First-principles data

1. Sr3PtGa3Ge2 (P31m): DFT (PBEsol) electronic density of states near the Fermi level (within about 0.4 eV) 0.406 states/eV per atom
2. CsPtF6 (R-3m): hybrid DFT (HSE06) (remark: doubtful: it includes the strain energy of another functional's geometry) ΔE_f -1.73 eV atom⁻¹
3. Ca-Ti-Bi compound CaTi3Bi4 (Fmmm, no. 69), Ta_Ti center (site 2 of 2), 1 of 12 replaced: r²SCAN+D3(BJ) ΔE_sub 0.99 eV
4. LaYTe2O2 (Aea2, no. 41): HSEsol theoretical electronic band gap 0.00 eV
5. SnGe2 (Imma), (110) surface, 4.0 Å film, hydrogen-capped: hybrid DFT (HSE06) IP 6.04 eV
6. yttrium zinc selenide (Y4ZnSe3) (Pm-3m, no. 221), Hg_Zn center, 1 of 4 replaced: DFT (PBEsol) theoretical gap between the highest occupied and lowest unoccupied levels 0.000 eV
7. CdGa2SiO6 (P-3m1, no. 164), V_Ga[0] center, 40 atoms/cell: DFT (r2SCAN) avg. 1NN radial relaxation around the defect (+ outward, − inward) 0.068 angstrom, maximum atomic displacement in the host lattice 0.085 angstrom
8. AlB2-type HfB2 (P6/mmm), Nb substituting for Hf, 1 in 8: DFT (LDA) electronic density of states near the Fermi level (within about 0.4 eV) 0.137 states/eV per atom
9. Cu2HgSiS4 (Pmn2_1, no. 31), C_S center (site 3 of 3), with 12.5% carbon: hybrid DFT (HSE06) theoretical maximum bandgap in the neighbourhood of the Fermi energy 0.936 eV, theoretical gap between the highest occupied and lowest unoccupied levels 0.936 eV
10. hafnium titanium tin sulfide (Hf2Ti2SnS10) (C2/m, no. 12), 2D sheet, layer count 2: rev-vdW-DF2 theoretical smallest direct gap 0.815 eV
11. Ti-Mn-Co-Ga compound TiMnCoGa (F-43m, no. 216), Ga_Ti[0] center, 32 atoms/cell: DFT (r2SCAN) (remark: doubtful) avg. 1NN radial relaxation around the defect (+ outward, − inward) -0.061 angstrom, maximum atomic displacement in the host lattice 0.119 angstrom
12. SrAl2As2 (R-3m), neutral Al interstitial, 35-atom cell, from the pure elements: DFT (r2SCAN) ΔE_f 2.52 eV
13. Ba3IrO6 (C2/m), (010) surface, 12.0 Å film: HISS (remark: not the ground state) maximum site-projected spin moment 1.568 μB
14. Zn8SSe7 (P3m1, no. 156), V_Zn[0] center (site 3 of 8), 48 atoms/cell: DFT (PBEsol) (remark: doubtful: the moment doesn't fit the electron count, so bands are partly filled on this k-mesh) total spin moment per cell 0.632 μB, maximum site-projected spin moment 0.079 μB
15. tantalum tungsten molybdenum nitride (Ta3WMo2N4) (P4mm, no. 99), V_Mo[0] center (5-fold site), 40 atoms/cell: DFT (r2SCAN) avg. 1NN radial relaxation around the defect (+ outward, − inward) 0.050 angstrom, maximum atomic displacement in the host lattice 0.092 angstrom
16. Hf2AsP (P6_3/mmc, no. 194), V_As[0] center, 32-atom supercell, elemental reference states: hybrid DFT (HSE06) (remark: doubtful: it includes the strain energy of another functional's geometry) ΔE_f 4.07 eV
17. titanium gallium nitride (Ti3GaN2) (P6_3/mmc, no. 194), C_N center, 1 of 16 replaced: DFT (r2SCAN) ΔE_sub 1.50 eV
18. TiSn3S6Se2 (C2, no. 5), V_S[0] center (site 1 of 3), 24-atom supercell, elemental reference states: hybrid DFT (HSE06) (remark: doubtful: it includes the strain energy of another functional's geometry) ΔE_f 1.04 eV
19. indium gallium aluminum phosphide (In3Ga4AlP8) (Pm, no. 6), V_P[0] center (site 2 of 8), 32 atoms/cell: DFT (PBEsol) (remark: doubtful: the moment doesn't fit the electron count, so bands are partly filled on this k-mesh) theoretical maximum bandgap in the neighbourhood of the Fermi energy 0.230 eV, theoretical gap between the highest occupied and lowest unoccupied levels 0.000 eV
20. Ni2Se3 (R-3c), (10-11) surface, 5.0 Å film: DFT (PBEsol) electronic density of states near the Fermi level (within about 0.2 eV) 0.732 states/eV per atom
21. Tl6Cd2BiSb (Pm): SevenNet-0 (machine-learned potential) (remark: doubtful: it relaxed to a cell whose proportions differ from the given one's by over 8%) VRH shear modulus G 2.72 GPa, VRH-averaged elastic modulus E 7.88 GPa, max. Γ phonon freq. (computed cell) 73.32 1/cm, VRH Poisson's ratio 0.448, polycrystalline longitudinal sound velocity 1.716 km s⁻¹, S-wave velocity of the polycrystalline material 0.529 km s⁻¹
22. molybdenum tungsten oxide (MoW2O8) (Amm2, no. 38), N_O center (site 2 of 6), with 12.5% nitrogen: DFT (PBEsol) electronic density of states near the Fermi level (within about 0.4 eV) 0.131 states/eV per atom
23. TaMo3S4Te4 (Pm, no. 6), Bi_Te center (site 3 of 4), 1 of 8 replaced: vdW-DF2 (remark: doubtful: it includes the strain energy of another functional's geometry) ΔE_sub 1.06 eV
24. Al2PAs(100) (Pmn2_1, no. 31), slab thickness = 5.9 Å: hybrid DFT (HSE06) mean NN distance 2.354 angstrom, film thickness (nucleus to nucleus) 4.436 angstrom, smallest interatomic separation 2.298 angstrom